Calculated properties

[PBEsol] (100) TaCoNi surface (I4mm, #107), 4.7 Å thick film: surface energy = 3.1 J/m2
[r2SCAN] Sc5SiS4 (I4/m, #87), Ni incorporated on the Si sublattice, site fraction 1/4: a-axis lattice constant = 8.319 angstrom, c-axis lattice parameter = 5.258 angstrom, average of the 6 shortest interatomic distances from the doping site = 2.518 angstrom, per-atom volume change ΔV/V0 = -0.559 %
[mBEEF] ZnIn8 (I4/mmm, #139) (remark: doubtful): average DOS within approximately ±0.2 eV of the Fermi level = 0.376 states/eV per atom
[PET-OMat-S (machine-learned potential)] V5MnSi2 (P-4m2), Ni substituting for Si, 1 in 8: substitution energy = 1.3 eV
[PBEsol] MgZn2O3 (I-4m2), neutral O vacancy (next to 2 Mg and 2 Zn), 30-atom cell, from the pure elements: formation energy = 4.8 eV
[r2SCAN+rVV10] TiNi6Ge (P4/mmm, #123), neutral Ge vacancy, 32-atom supercell, elemental reference states: formation energy = 2.9 eV
[HSE06] (100) Hg3ZnTe4 surface (I-42m, #121), 6.4 Å thick film (remark: doubtful: the cells may differ in a second way, such as a distortion that only some of them made, so their differences needn't come from the stated change): electron affinity χ = 4.1 eV
[HSE06] YCo2P2 (P4/nmm, #129): average DOS within approximately ±0.2 eV of the Fermi level = 0.300 states/eV per atom, near-EF spin polarization = -6.57 %, largest local magnetic moment (spin contribution) = 1.105 Bohr magnetons
[r2SCAN] (100) Hf2Nb3C2N3 surface (C2/m, #12), 18.4 Å thick film: average DOS within approximately ±0.2 eV of the Fermi level = 0.396 states/eV per atom
[HSE06] GdH2O2Cl (P2_1/m, #11), Hf incorporated on the Gd sublattice, site fraction 1/4 (remark: doubtful: it includes the strain energy of another functional's geometry): substitution energy = 3.1 eV
[MACE-MPA-0 (machine-learned potential)] rock salt ScS (Fm-3m, #225), Ba incorporated on the Sc sublattice, site fraction 1/16: substitution energy = 2.1 eV
[r2SCAN+D4] Zn13Al2 (R-3m, #166), neutral H interstitial, supercell of 30 atoms, under aluminum-rich conditions: formation energy = 1.4 eV
[LC-ωPBE] Pb7Se4Te3 (Cm, #8): calculated width of the largest electronic gap close to EF = 4.429 eV, calculated HOMO-LUMO gap = 4.429 eV
[r2SCAN] (0001) MgNi2Cu3 surface (R-3m, #166), 6.3 Å thick film: nearest-neighbor distance averaged over all atoms = 2.469 angstrom, extent of the slab's atomic coordinates along the surface normal = 4.791 angstrom, minimum nearest-neighbour distance = 2.444 angstrom
[BLYP] AgSeO3, free-standing 2D crystal: vacuum work function = 5.6 eV
[PBEsol] (100) La3Cu2Zn7 surface (C2/m, #12), 13.2 Å thick film: average DOS within approximately ±0.2 eV of the Fermi level = 0.630 states/eV per atom
[r2SCAN+rVV10] NaMoTl2F6 (Fm-3m, #225), In incorporated on the Tl sublattice, site fraction 1/6: total spin magnetic moment of the cell = 9 Bohr magnetons, largest local magnetic moment (spin contribution) = 1.963 Bohr magnetons
[OFR2] LaIrAl6 (P4/mmm, #123), neutral Ir antisite on the La site, supercell of 32 atoms: average DOS within approximately ±0.4 eV of the Fermi level = 0.444 states/eV per atom
[PBEsol+DMFT] (110) VWGeSi3 surface (P4mm, #99), 4.5 Å thick film: maximum PM-phase persistent d-shell moment = 0.556 Bohr magnetons, largest instantaneous d-shell moment m_inst = 1.973 Bohr magnetons, quasiparticle mass renormalization = 1.257
[HSE12] NbSn3S8, free-standing 2D crystal (remark: doubtful: the k-points may have missed a band edge, or a crossing of bands): electron affinity χ = 5.8 eV
[optB88-vdW] CdSnP2 chalcopyrite: isotropic shear modulus μ (Hill approximation) = 27.28 GPa, E_VRH = 70.42 GPa, elastic stiffness c11 = 80.68 GPa, elastic stiffness c12 = 45.66 GPa, elastic stiffness c13 = 43.82 GPa, elastic stiffness c33 = 77.28 GPa
[LDA] Nb3Ni5Sb5 (C2, #5), neutral Nb interstitial, 26-atom supercell, elemental reference states (remark: doubtful: it includes the strain energy of another functional's geometry): formation energy = 0.7 eV
[PBEsol] BaMgAu2Ga (I-4m2, #119): mean atomic volume = 23 Å3/atom
[HSE06] RuPdAs (F-43m, #216), neutral As interstitial, supercell of 48 atoms: average DOS within approximately ±0.4 eV of the Fermi level = 0.292 states/eV per atom